First-principles data

compound; case; theory; remark; result
In-Ga-Zn oxide (amorphous, 3:2:1 metal atomic ratio); O atom (bonded to 3 In and 1 Zn at 2.11 to 2.32 Å), quenched sample no. 3, free of defects; HSE06 on r2SCAN geometries; "such values missed their lab check; a learned potential made the glass"; quadrupole coupling C_Q of ¹⁷O -3.38 MHz
In-Ga-Zn oxide (amorphous, 2:3:1 metal atomic ratio); "O atom (bonded to 2 In, 1 Ga and 1 Zn; to 2 In and 1 Zn without the defect; 3.63 Å from the defect) at interstitial H (charge +1; as a hydroxyl; nearest metals Ga at 2.5 Å, Zn at 2.6 Å, Zn at 2.8 Å, In at 2.9 Å and In at 2.9 Å)"; DFT-r2SCAN; "such values missed their lab check; a learned potential made the glass; the sign means little, as η is near 1"; "quadrupole coupling C_Q of ¹⁷O -1.31 MHz; field-gradient asymmetry η 0.90"
amorphous ternary oxide containing gallium and zinc in a mole ratio of 5 to 1; "O atom (bonded to 3 Ga; 3.94 Å from the defect) at an O vacancy holding two H (charge 0; as two H on metals; the missing O was bonded to 3 Ga; nearest metals Ga at 1.7 Å, Ga at 1.9 Å, Ga at 2.0 Å, Ga at 3.2 Å and Zn at 3.2 Å)"; LAK on r2SCAN geometries; "such values missed their lab check; a learned potential made the glass; includes a lasting rearrangement of the glass"; quadrupole coupling C_Q of ¹⁷O 4.40 MHz
amorphous ternary oxide containing gallium and zinc in a mole ratio of 1 to 1; "O atom (of a hydroxyl; neighbours Zn at 1.92 Å (which has 3 O), Zn at 1.96 Å (4 O), Zn at 2.38 Å (6 O); H at 0.977 Å; 0.98 Å from the defect) at interstitial H (charge -1; as a hydroxyl; nearest metals Zn at 2.4 Å, Zn at 2.5 Å, Ga at 2.6 Å, Ga at 2.7 Å and Zn at 2.7 Å)"; DFT-r2SCAN; "such values missed their lab check; a learned potential made the glass; metals trap two of the electrons; includes a lasting rearrangement of the glass"; "quadrupole coupling C_Q of ¹⁷O -5.07 MHz; field-gradient asymmetry η 0.43"
amorphous ternary oxide containing indium and gallium in a mole ratio of 1 to 5; "O atom (bonded to 1 In and 2 Ga; 3.91 Å from the defect) at interstitial H (charge +1; as a hydroxyl; nearest metals Ga at 2.5 Å, In at 2.6 Å, Ga at 2.6 Å, Ga at 2.7 Å and In at 2.8 Å)"; HSE06 on r2SCAN geometries; "such values missed their lab check; a learned potential made the glass"; quadrupole coupling C_Q of ¹⁷O 5.70 MHz
amorphous ternary oxide containing indium and gallium in a mole ratio of 1 to 2; "O atom (bonded to 1 In and 2 Ga; 2.97 Å from the defect) at interstitial H (charge +1; as a hydroxyl; nearest metals Ga at 2.4 Å, Ga at 2.4 Å, Ga at 3.0 Å, Ga at 3.1 Å and In at 3.4 Å)"; LAK on r2SCAN geometries; "such values missed their lab check; a learned potential made the glass"; quadrupole coupling C_Q of ¹⁷O 4.24 MHz
amorphous ternary oxide containing gallium and zinc in a mole ratio of 2 to 1; O atom (bonded to 2 Ga and 1 Zn at 1.79 to 1.96 Å), quenched sample no. 4, free of defects; HSE06 on r2SCAN geometries; "such values missed their lab check; a learned potential made the glass"; quadrupole coupling C_Q of ¹⁷O 5.63 MHz